First-principles data

Crystal & Case & Functional & Remark & O 1s BE shift vs. mean O BE of the defect-free film [eV] \\
\hline
amorphous In-Ga-Zn oxide (In:Ga:Zn = 2:1:1) & O atom (neighbours Zn at 1.92 Å (which has 4 O), In at 2.12 Å (5 O), In at 2.14 Å (6 O), In at 2.56 Å (6 O)), defect-free, quenched sample 2 & HSE06 ΔSCF on r2SCAN geometries & not checked against measurements; a learned potential made the glass & -0.20 \\
amorphous InGaZnO4 & O atom (of a hydroxyl; neighbours Zn at 1.94 Å (which has 4 O), In at 2.09 Å (5 O); H at 0.972 Å; 0.97 Å from the defect) at interstitial H (charge +1; as a hydroxyl; nearest metals In at 2.6 Å, Ga at 2.7 Å, Zn at 2.7 Å, Zn at 2.8 Å and Ga at 3.0 Å) & r2SCAN ΔSCF & a learned potential made the glass; without the cell's charged background, about 0.2 eV higher per unit of positive charge & 1.06 \\